When Ba2CaGaO (P4/mmm) is calculated with r2SCAN (remark: doubtful: the cell and its end members may not have kept one structure), the enthalpy of mixing ΔH_mix from the Pm-3m end members Ca3GaO and Ba3GaO is 25.82 meV/atom.